Formula, Space group, System, Functional, Remark, Result
CoSi2, Fm-3m, "dissolved Cd, rich limits set by the pure elements or spontaneous vacancies, ignoring other compounds", r²SCAN, this method missed its lab check; this route is in doubt, "Q (V_Si mechanism, equilibrium, Co-rich, from the most stable site) 2.58 eV; Q (V_Si mechanism, equilibrium, Si-rich, from the most stable site) 3.31 eV"
cubic NiSi2, "Fm-3m, no. 225", "aluminum impurity atoms dissolved, chemical potentials bounded by the elemental phases or spontaneous vacancy formation, competing compounds not considered", PBEsol on r2SCAN geometries, the same calculation in r2SCAN missed its lab check; this route is in doubt, "Q (V_Si mechanism, equilibrium, Ni-rich, from the most stable site) 1.38 eV; Q (V_Si mechanism, equilibrium, Si-rich, from the most stable site) 2.06 eV"
NbSi2, P6222, "dissolved Sn, rich limits set by the pure elements or spontaneous vacancies, ignoring other compounds", PBEsol on r2SCAN geometries, the same calculation in r2SCAN missed its lab check, "Q (V_Si mechanism, equilibrium, Nb-rich, from the most stable site) 2.37 eV; Q (V_Si mechanism, equilibrium, Si-rich, from the most stable site) 3.36 eV"
RhSi, Pnma, "dissolved In, rich limits set by the pure elements or spontaneous vacancies, ignoring other compounds", RPBE on r2SCAN geometries, the same calculation in r2SCAN missed its lab check, "Q (V_Si mechanism, equilibrium, Rh-rich, from the most stable site) 2.08 eV; Q (V_Si mechanism, equilibrium, Si-rich, from the most stable site) 4.20 eV"
ZrSi2, Cmcm, "dissolved Bi, rich limits set by the pure elements or spontaneous vacancies, ignoring other compounds", PBEsol on r2SCAN geometries, the same calculation in r2SCAN missed its lab check, "Q (V_Si mechanism, equilibrium, Zr-rich, from the most stable site) 0.60 eV; Q (V_Si mechanism, equilibrium, Si-rich, from the most stable site) 1.74 eV"
orthorhombic NiSi, "Pnma, no. 62", "bismuth impurity atoms dissolved, chemical potentials bounded by the elemental phases or spontaneous vacancy formation, competing compounds not considered", PBEsol on r2SCAN geometries, the same calculation in r2SCAN missed its lab check, "Q (V_Si mechanism, equilibrium, Ni-rich, from the most stable site) 1.79 eV; Q (V_Si mechanism, equilibrium, Si-rich, from the most stable site) 2.97 eV"
IrSi, Pnma, "dissolved Zn, rich limits set by the pure elements or spontaneous vacancies, ignoring other compounds", r²SCAN, this method missed its lab check, "Q (V_Si mechanism, equilibrium, Ir-rich, from the most stable site) 2.82 eV; Q (V_Si mechanism, equilibrium, Si-rich, from the most stable site) 6.41 eV"
orthorhombic TiSi2, "Cmcm, no. 63", "zinc impurity atoms dissolved, chemical potentials bounded by the elemental phases or spontaneous vacancy formation, competing compounds not considered", r²SCAN, this method missed its lab check, "Q (V_Si mechanism, equilibrium, Ti-rich, from the most stable site) 1.05 eV; Q (V_Si mechanism, equilibrium, Si-rich, from the most stable site) 1.75 eV"